DFT results

Q: What does DFT (r2SCAN) give for NiAu2In in P4/mmm?
A: The average DOS within approximately ±0.2 eV of the Fermi level is 0.542 states/eV per atom and the mean carrier speed at the Fermi energy is 6.216 10⁵ m/s.

Task: estimate the r²SCAN-L result for the hafnium gallium carbide Hf$_{6}$Ga$_{2}$C in P4/mmm, no. 123.
Answer: average DOS within approximately ±0.2 eV of the Fermi level 0.781 states/eV per atom

Task: estimate the vdW-DF2 result for CrTiSiC3 in P3m1.
Answer: average DOS within approximately ±0.2 eV of the Fermi level 0.350 states/eV per atom, spin polarisation of the electronic states near the Fermi level 28.63 % and max. atomic spin moment m$_{s}$ 1.860 μB

Task: estimate the WC result for the Zr-Ru-Sn compound ZrRuSn in P-62m, no. 189 (constrained to the ZrRuAl lattice).
Answer: average DOS within approximately ±0.2 eV of the Fermi level 0.683 states/eV per atom and max. atomic spin moment m$_{s}$ 0.000 μB